Computed values

Within r2SCAN, Co solute at the Σ5(310)[001] STGB in fcc Rh (one solute per 0.91 nm² of boundary area) (remark: only its sign was checked against measurements) is found to have a change in Griffith work of interfacial separation per solute atom (Rice-Wang, negative if embrittling), solute kept at the site where cleavage finds it of 0.05 eV and a change in the Griffith work of interfacial separation due to the solute (solute left at the site where cleavage finds it) of 0.01 J m⁻².

Within PBEsol, Ti substituting for Al at the metastable form of the Σ5 (310)[001] symmetric tilt grain boundary in θ-CuAl2 (one solute atom per 0.91 nm²) (remark: not checked against measurements) is found to have a ΔW_sep per solute atom (Rice-Wang), solute at the most stable site of either fracture surface, negative for embrittlement of 0.60 eV.

Within PBEsol, Ta at the Σ7 (0001) twist grain boundary in hcp Ru (one solute per 1.33 nm² of boundary area) (remark: only its sign in r2SCAN was checked against measurements) is found to have a change in Griffith work of interfacial separation per solute atom (Rice-Wang, negative if embrittling), solute kept at the site where cleavage finds it of -0.08 eV.

Within PBEsol, Ti at the coincidence interface between Al(111) and Ti-terminated TiN(111) (0.90 nm² of interface per solute atom, surface cell ratio 13:12, relative rotation 16.1°, residual TiN strain -1.7% / -1.7%) (remark: the same calculation in r2SCAN missed its lab check; an idealized interface, with no sites tried inside the TiN; may depend on the cell's size; the fracture surfaces are metastable; the conductor would break within itself first) is found to have a change in ideal work of separation per segregant atom, Rice-Wang thermodynamic model, segregant on the TiN fracture surface (negative if embrittling) of 2.29 eV.

indium at the coincidence-lattice interface between the (001) faces of Mo and TiN (0.79 nm² of interface per solute atom, surface cell ratio 8:9, relative rotation 45°, residual TiN strain -0.7% / -0.7%) was studied in r2SCAN (remark: this method missed its lab check; an idealized interface, with no sites tried inside the TiN), where its change in ideal work of separation per segregant atom, Rice-Wang thermodynamic model, segregant on the TiN fracture surface (negative if embrittling) equals 1.21 eV and its ΔW_sep (solute on the TiN fracture surface) equals 0.24 J m⁻².

fluorine solute at the Σ5 (210)[001] coincidence-site-lattice symmetric tilt boundary in bcc molybdenum (one solute per 0.89 nm² of boundary area) was studied in r2SCAN (remark: only its sign was checked against measurements), where its ΔW_sep per solute atom (Rice-Wang), solute at the most stable site of either fracture surface, negative for embrittlement equals -3.27 eV and its ΔW_sep (solute at its lowest-energy fracture-surface site) equals -0.59 J m⁻².

Within RPBE, Al-site Sn at the [1-10] symmetric tilt Σ3 (112) grain boundary in CsCl-type RuAl (one solute per 0.87 nm² of boundary area) (remark: not checked against measurements) is found to have a ΔW_sep per solute atom (Rice-Wang), solute at the most stable site of either fracture surface, negative for embrittlement of -1.39 eV.

O segregant at the coincidence interface between Rh(111) and β-Si3N4(0001) (1.56 nm² of interface per solute atom, surface cell ratio 25:3, relative rotation 30°, residual Si3N4 strain 2% / 2%) was studied in RPBE (remark: the same calculation in r2SCAN missed its lab check; an idealized interface, with no sites tried inside the Si3N4), where its Rice-Wang change in work of separation per solute atom, solute on the Rh fracture surface (negative if embrittling) equals -0.60 eV.